{"formula": "CsNO2", "sg": "P3121", "xc": "GGA-PBEsol", "elastic stiffness c33 [GPa]": 28.89, "elastic stiffness c44 [GPa]": 6.07, "ν (Hill average)": 0.313, "aggregate compressional wave velocity VP [km/s]": 2.682, "vt (polycrystal) [km/s]": 1.399, "Debye temperature from elastic constants [K]": 172.9}
{"formula": "Mg2TaO3", "sg": "P-3m1", "xc": "GGA-PBEsol", "elastic stiffness c33 [GPa]": 411.9, "elastic stiffness c44 [GPa]": 133.7, "ν (Hill average)": 0.256, "aggregate compressional wave velocity VP [km/s]": 6.804, "vt (polycrystal) [km/s]": 3.897, "Debye temperature from elastic constants [K]": 605.0}
{"formula": "Ta5Co", "sg": "P4/mmm", "xc": "r²SCAN", "elastic stiffness c33 [GPa]": 275.4, "elastic stiffness c44 [GPa]": 59.17, "ν (Hill average)": 0.388, "aggregate compressional wave velocity VP [km/s]": 4.195, "vt (polycrystal) [km/s]": 1.794, "Debye temperature from elastic constants [K]": 236.1}
{"formula": "Rb2GeH5F", "sg": "I4mm", "case": "on the lattice of Rb2SiH5F", "xc": "HSE", "elastic stiffness c33 [GPa]": 26.11, "elastic stiffness c44 [GPa]": 9.17, "ν (Hill average)": 0.296, "aggregate compressional wave velocity VP [km/s]": 3.119, "vt (polycrystal) [km/s]": 1.678, "Debye temperature from elastic constants [K]": 223.4}
{"formula": "tantalum tungsten molybdenum sulfide TaWMo2S8", "sg": "P3m1", "xc": "r²SCAN+D3(BJ)", "elastic stiffness c33 [GPa]": 55.83, "elastic stiffness c44 [GPa]": 14.34, "ν (Hill average)": 0.234}
{"formula": "manganese carbide Mn2C", "sg": "P63/mmc", "case": "on the lattice of Mn2N", "xc": "HISS", "elastic stiffness c33 [GPa]": 770.7, "elastic stiffness c44 [GPa]": 186.9, "ν (Hill average)": 0.224, "aggregate compressional wave velocity VP [km/s]": 8.397, "vt (polycrystal) [km/s]": 5.010, "Debye temperature from elastic constants [K]": 806.1}
{"formula": "lithium cadmium scandium telluride LiCd2ScTe4", "sg": "I-42m", "xc": "r²SCAN", "elastic stiffness c33 [GPa]": 39.98, "elastic stiffness c44 [GPa]": 12.88, "ν (Hill average)": 0.360, "aggregate compressional wave velocity VP [km/s]": 3.091, "vt (polycrystal) [km/s]": 1.446, "Debye temperature from elastic constants [K]": 149.3}
{"formula": "scandium indium gallium nitride Sc2In2GaN5", "sg": "R-3m", "xc": "GGA-PBEsol", "elastic stiffness c33 [GPa]": 379.9, "elastic stiffness c44 [GPa]": 86.34, "ν (Hill average)": 0.286, "aggregate compressional wave velocity VP [km/s]": 7.048, "vt (polycrystal) [km/s]": 3.859, "Debye temperature from elastic constants [K]": 570.1}
{"formula": "Ba3OS2", "sg": "P-3m1", "case": "P3m1 order with 17% unlike pairs", "xc": "GGA-PBEsol", "elastic stiffness c33 [GPa]": 79.01, "elastic stiffness c44 [GPa]": 36.39, "maximum zone-centre vibrational frequency of the computational cell [cm^-1]": 315.1, "total energy with respect to the P-3m1 configuration with 33% unlike-atom pairs [meV/atom]": -0.754, "ν (Hill average)": 0.302, "aggregate compressional wave velocity VP [km/s]": 4.137}
{"formula": "cesium aluminum hydride Cs2AlH5", "sg": "P4/mmm", "xc": "GGA-PBEsol", "elastic stiffness c33 [GPa]": 53.28, "elastic stiffness c44 [GPa]": 20.82, "ν (Hill average)": 0.188, "aggregate compressional wave velocity VP [km/s]": 3.528, "vt (polycrystal) [km/s]": 2.188, "Debye temperature from elastic constants [K]": 269.6}
{"formula": "Zr6Ge2N", "sg": "P-31m", "xc": "GGA-PBEsol", "elastic stiffness c33 [GPa]": 184.7, "elastic stiffness c44 [GPa]": 23.41, "ν (Hill average)": 0.386, "aggregate compressional wave velocity VP [km/s]": 4.577, "vt (polycrystal) [km/s]": 1.974, "Debye temperature from elastic constants [K]": 245.2}
{"formula": "Zr3TiC2Pb2", "sg": "P3m1", "xc": "HSE", "elastic stiffness c33 [GPa]": 247.2, "elastic stiffness c44 [GPa]": 82.32, "ν (Hill average)": 0.237, "aggregate compressional wave velocity VP [km/s]": 5.246, "vt (polycrystal) [km/s]": 3.080, "Debye temperature from elastic constants [K]": 390.6}
{"formula": "ordered SrSe0.8Te0.2", "sg": "I4/m", "xc": "GGA-PBEsol", "elastic stiffness c33 [GPa]": 100.4, "elastic stiffness c44 [GPa]": 19.53, "ν (Hill average)": 0.238, "aggregate compressional wave velocity VP [km/s]": 4.103, "vt (polycrystal) [km/s]": 2.407, "Debye temperature from elastic constants [K]": 252.5}
{"formula": "FeMnAl2", "sg": "P4/mmm", "xc": "r²SCAN", "remark": "doubtful: it relaxed to a cell whose proportions differ from the given one's by over 8%", "elastic stiffness c33 [GPa]": 166.4, "elastic stiffness c44 [GPa]": 13.44, "maximum site-projected spin moment [μ_B]": 3.328}
{"formula": "RbMg4PAs2", "sg": "P4/mmm", "xc": "LDA", "elastic stiffness c33 [GPa]": 47.30, "elastic stiffness c44 [GPa]": 8.98, "ν (Hill average)": 0.253, "aggregate compressional wave velocity VP [km/s]": 4.296, "vt (polycrystal) [km/s]": 2.470, "Debye temperature from elastic constants [K]": 283.9}
{"formula": "intermetallic Nb3Mo2Al", "sg": "P4/mmm", "xc": "r²SCAN", "elastic stiffness c33 [GPa]": 289.0, "elastic stiffness c44 [GPa]": 61.18, "ν (Hill average)": 0.324, "aggregate compressional wave velocity VP [km/s]": 5.982, "vt (polycrystal) [km/s]": 3.050, "Debye temperature from elastic constants [K]": 397.5}